{"formula": "Pd2InBi", "sg": "Pbcm", "xc": "r2SCAN", "main component V_zz of the EFG tensor at In [×10²¹ V/m²]": 6.43, "EFG asymmetry (In)": 0.66, "magnitude of C_Q(In) [MHz]": 120, "highest-frequency In NQR line [MHz]": 19.3, "main component V_zz of the EFG tensor at Bi [×10²¹ V/m²]": 5.72, "EFG asymmetry (Bi)": 0.63}
{"formula": "Sc₂In₃NpSe₆", "sg": "C2/m, monoclinic", "xc": "r2SCAN+rVV10", "main component V_zz of the EFG tensor at Sc [×10²¹ V/m²]": 0.28, "EFG asymmetry (Sc)": 0.09, "magnitude of C_Q(Sc) [MHz]": 1.50, "highest-frequency Sc NQR line [MHz]": 0.321}
{"formula": "Sc₃In₃TiSe₈", "sg": "R3̄m, rhombohedral", "xc": "r2SCAN+rVV10", "main component V_zz of the EFG tensor at Sc [×10²¹ V/m²]": -0.58, "EFG asymmetry (Sc)": 0.09, "magnitude of C_Q(Sc) [MHz]": 3.06, "highest-frequency Sc NQR line [MHz]": 0.655, "main component V_zz of the EFG tensor at In [×10²¹ V/m²]": -3.50, "EFG asymmetry (In)": 0.04}
{"formula": "Mn2Zn", "sg": "Cmcm", "xc": "r2SCAN", "main component V_zz of the EFG tensor at Zn [×10²¹ V/m²]": 0.65, "EFG asymmetry (Zn)": 0.16, "magnitude of C_Q(Zn) [MHz]": 1.90, "highest-frequency Zn NQR line [MHz]": 0.568}
{"formula": "NaTl₂CuF₈", "sg": "P1̄, triclinic", "xc": "r2SCAN+U", "main component V_zz of the EFG tensor at Cu [×10²¹ V/m²]": -15.5, "EFG asymmetry (Cu)": 0.24, "magnitude of C_Q(Cu) [MHz]": 82.6, "highest-frequency Cu NQR line [MHz]": 41.7}
{"formula": "RhIrBr₆", "sg": "C2, monoclinic", "xc": "r2SCAN+rVV10", "main component V_zz of the EFG tensor at Rh [×10²¹ V/m²]": 1.45, "EFG asymmetry (Rh)": 0.04}
{"formula": "MgAgZn₃", "sg": "P2₁/m, monoclinic", "xc": "r2SCAN", "main component V_zz of the EFG tensor at Mg [×10²¹ V/m²]": 1.03, "EFG asymmetry (Mg)": 0.38, "magnitude of C_Q(Mg) [MHz]": 4.94, "highest-frequency Mg NQR line [MHz]": 1.44, "main component V_zz of the EFG tensor at Ag [×10²¹ V/m²]": -1.31, "EFG asymmetry (Ag)": 0.60}
{"formula": "PuH2Cl", "sg": "R-3m", "xc": "r2SCAN+rVV10", "main component V_zz of the EFG tensor at Cl [×10²¹ V/m²]": 0.82, "EFG asymmetry (Cl)": 0.00, "magnitude of C_Q(Cl) [MHz]": 1.61, "highest-frequency Cl NQR line [MHz]": 0.806}
{"formula": "Li₃Ag₅F₈", "sg": "R3̄m, rhombohedral", "xc": "r2SCAN", "main component V_zz of the EFG tensor at Li [×10²¹ V/m²]": 0.137, "EFG asymmetry (Li)": 0.67, "magnitude of C_Q(Li) [MHz]": 0.133, "highest-frequency Li NQR line [MHz]": 0.071}
{"formula": "SrGa2(P2O7)2", "sg": "P-1", "xc": "r2SCAN", "main component V_zz of the EFG tensor at Sr [×10²¹ V/m²]": 10.4, "EFG asymmetry (Sr)": 0.85, "magnitude of C_Q(Sr) [MHz]": 76.7, "highest-frequency Sr NQR line [MHz]": 12.0}
{"formula": "Sc₈CAs₃S₃", "sg": "R3̄m, rhombohedral", "xc": "r2SCAN", "main component V_zz of the EFG tensor at S [×10²¹ V/m²]": -1.06, "EFG asymmetry (S)": 0.15, "magnitude of C_Q(S) [MHz]": 1.78, "highest-frequency S NQR line [MHz]": 0.893}
{"formula": "HoRh₂B₂C", "sg": "I4/mmm, tetragonal", "xc": "r2SCAN", "main component V_zz of the EFG tensor at C [×10²¹ V/m²]": -2.79, "EFG asymmetry (C)": 0.00}